Computed values

Calculations on tetragonal Pt4Se3Cl2 (I-4m2) with r2SCAN+rVV10 yield a formation energy of -0.43 eV per atom.